Within vdW-DF-cx, H4Mn2P2SO9 [P1] (close pair) (remark: not the ground state; doubtful: it includes the strain energy of another functional's geometry) is found to have a pairwise interaction energy ΔE<sub>int</sub> (positive = repulsive) of 0.078 eV.

Within r²SCAN, a (010) slab of RuNi<sub>5</sub>Al<sub>6</sub> [Cmmm] (slab thickness = 6.1 Å) is found to have a work function Φ of 4.89 eV.

Neutral Mo<sub>Cr</sub> in Mo<sub>4</sub>Cr [I4/m] (25-atom supercell, Mo-rich conditions) was studied in r²SCAN, where its formation energy E<sub>f</sub> equals 0.11 eV.

Within LAK, S<sub>N</sub> in Nb<sub>2</sub>CN [Imm2] (25% S-doped) is found to have a DOS within ~0.4 eV of E<sub>F</sub> of 0.446 states/eV per atom.

Within PBEsol, NaLi3Po4Se4S4 [C222] is found to have a cell volume per atom of 23.5 Å^3/atom.

Within HSE06, the (10-10) surface of In2AlAs3 [P63mc] (7.3 Å film) is found to have a theoretical min. direct gap of 1.613 eV.

Within HSE06, Cs2LiAgBr4 [P4mm] is found to have a median ħω of optical transitions of 9.678 eV.

Neutral Y<sub>Zn</sub> in Y<sub>4</sub>AgZn [P4/mmm] (24 atoms/cell) was studied in r²SCAN, where its average outward displacement of the defect's nearest neighbors equals 0.172 Å and its maximum host-atom displacement equals 0.397 Å.

Within HSE06, a neutral Ti-on-Co antisite (6-fold site) in Co2TiO4 [Imma] (28-atom cell) (remark: not the ground state) is found to have a theoretical width of the largest electronic gap close to E<sub>F</sub> of 1.579 eV, a theoretical E<sub>LUMO</sub> − E<sub>HOMO</sub> of 0.941 eV, a net μ<sub>spin</sub> per cell of 19 μ_B and a maximum spin magnetic moment on a single atom of 2.685 μ_B.

Cr<sub>3</sub>MoC<sub>2</sub> [Fmm2] was studied in SevenNet-l3i5 (machine-learned potential), where its formation energy from the elements equals 0.00 eV atom⁻¹.

Within HSE06, Co<sub>Ru</sub> (site 2 of 2) in Ru<sub>2</sub>Si [Pnma] (1/16 substitution) is found to have a DOS within ~0.4 eV of E<sub>F</sub> of 0.501 states/eV per atom.

MgVSiO<sub>5</sub> [Cc] was studied in MGGAC, where its maximum spin magnetic moment on a single atom equals 1.029 μ_B.

Within HSE06, Au<sub>Pd</sub> (site 2 of 3) in La<sub>2</sub>Pd<sub>4</sub>AgSi<sub>3</sub> [P-4m2] (1/16 substitution) is found to have an energy of substitution of 0.82 eV.

Within PBEsol, a (110) surface slab of TiCoNiCu (≈8 Å thick, Cu → Al substitution at the outermost Cu sites) is found to have a work function Φ of 4.61 eV.

Within HSE06, the (010) surface of ScInZnSe3 [P21/m] (7.7 Å film) is found to have a theoretical min. direct gap of 2.109 eV.

Within PBEsol, neutral Va<sub>B</sub> in Ir<sub>3</sub>B<sub>2</sub> [Fdd2] (30 atoms/cell) is found to have a DOS within ~0.4 eV of E<sub>F</sub> of 0.668 states/eV per atom.

Within PBEsol, a (010) slab of Y<sub>2</sub>IrSi [Amm2] (slab thickness = 4.1 Å) is found to have a work function Φ of 2.97 eV.

TbB<sub>12</sub> (terbium dodecaboride) [Fm-3m] was studied in r²SCAN-L, where its magnetic moment equals 0.43 μB/atom.

Within r²SCAN, TiNi<sub>2</sub>Si<sub>3</sub> [I4/mmm] is found to have a DOS within ~0.4 eV of E<sub>F</sub> of 0.428 states/eV per atom.

Within HISS, Re<sub>Mo</sub> (8-fold site) in Mo<sub>5</sub>Ge<sub>3</sub>C [P6<sub>3</sub>/mcm] (1/20 substitution) is found to have a DOS within ~0.4 eV of E<sub>F</sub> of 0.473 states/eV per atom.

Within LDA, a (11-20) slab of Ba<sub>2</sub>AgAuAs<sub>2</sub> [P-6m2] (slab thickness = 9.1 Å) is found to have a valence band maximum below the vacuum level of 3.67 eV.

Within BLYP, neutral O<sub>i</sub> in WGeSi [I4mm] (36-atom supercell, referenced to the pure elements) (remark: doubtful: it includes the strain energy of another functional's geometry) is found to have a formation energy E<sub>f</sub> of 1.90 eV.

Within PET-OMat-S (machine-learned potential), Sn<sub>In</sub> (next to 1 N) in In<sub>4</sub>NPAs<sub>2</sub> [Pmm2] (1/16 substitution) is found to have an energy of substitution of 0.23 eV.

Within r²SCAN, a (100) slab of YCuBC [P4/nmm] (slab thickness = 8.9 Å) is found to have a DOS within ~0.2 eV of E<sub>F</sub> of 0.345 states/eV per atom.

Within r²SCAN, a neutral Al vacancy (site 1 of 2) in Ga2AlAs3 [R3] (48-atom cell) is found to have an average outward displacement of the defect's nearest neighbors of -0.200 Å and a maximum host-atom displacement of 0.242 Å.

A (001) slab of InRhO<sub>3</sub> perovskite (slab thickness = 7.9 Å) was studied in HSE06, where its valence band maximum below the vacuum level equals 6.00 eV.

Within PBEsol, La<sub>5</sub>InTe<sub>4</sub> [I4/m] is found to have a DOS within ~0.4 eV of E<sub>F</sub> of 0.558 states/eV per atom.

A neutral Te-on-S antisite (site 6 of 6) in Hf3Zr2S6Te4 [P1] (30-atom cell, from the pure elements) was studied in r²SCAN (remark: doubtful: it includes the strain energy of another functional's geometry), where its formation energy E<sub>f</sub> equals 1.24 eV.

Within r²SCAN+D3(BJ), a (100) slab of Sn<sub>3</sub>Ge<sub>2</sub>Si [I-4m2] (4.3 Å film with H-terminated surfaces) is found to have an electron affinity χ of 3.14 eV.

Within PET-MAD-S 1.6 (machine-learned potential), RaCaScSbO<sub>6</sub> [F-43m] is found to have a cell volume per atom of 13.6 Å^3/atom.

Within MACE-MPA-0+D3(BJ) (machine-learned potential), Ga<sub>Cd</sub> in CdF<sub>2</sub> (cadmium(II) fluoride) [P4<sub>2</sub>/mnm] (1/8 substitution) is found to have an energy of substitution of -1.11 eV.

Within r²SCAN, the (10-10) surface of Mg2PdGa3 [P63/mmc] (9.0 Å film) is found to have a DOS within ~0.2 eV of E<sub>F</sub> of 0.345 states/eV per atom.